DFT results

H-occupied O vacancy in amorphous In-Hf oxide with In:Hf = 5:1, per-site values, averaged | HISS (remark: a learned potential made the glass; not checked against measurements) | reaction energy per H of filling the vacancy from H2 gas (negative if favourable) (charge 0 when empty and +1 when filled, Fermi level at the conduction band minimum): -0.09 eV | reaction energy per H of filling the vacancy from H2 gas (negative if favourable) (charge +2 when empty and +1 when filled, Fermi level at the conduction band minimum): -0.55 eV
amorphous porous organosilicate (SiCOH) with a 2:3 molar ratio of methyl groups to silicon (Si$_{27}$C$_{18}$O$_{45}$H$_{54}$ structural model), reaction Si-CH3 + CH3OH → Si-OCH3 + CH4 of one molecule with one Si-CH3 bond, for a single bond of 1.84 Å chosen as representative, the attacked Si having 3 O and 1 C nearest neighbours and the leaving C having 3 H and 1 Si at 111°, 111° and 111° to the bond, before the molecule is introduced | r2SCAN+rVV10 (remark: the glass is a bond-switching model) | Bader charge of the attacked Si: 3.16 e | Bader charge of the leaving C: -0.76 e
reaction Ni(CH2CHCH2)(Cp)* → Ni(Cp)* + CH2CHCH2* on Al/Ni-terminated NiAl(110) precovered with 4.3 C2H5 per nm², in-plane cell area 0.94 nm² | harmonic transition-state theory on RPBE//rev-vdW-DF2 (remark: the layer rearranges into a higher form than its reference, and a lower one may exist; DFT didn't follow the whole path; may be too fast, as any rise to the separated fragments isn't counted) | log10 of the reaction probability per collision from the gas (300 °C, if the layer doesn't block it): -40.1
In-Zn-O in the amorphous phase (In:Zn at. ratio 2:1), In atom (bonded to 5 O at 2.02 to 2.30 Å), defect-free quenched configuration #7 | r2SCAN (remark: such values missed their lab check, which had only other elements; a learned potential made the glass) | quadrupole coupling C_Q of ¹¹⁵In: -212 MHz | field-gradient asymmetry η: 0.51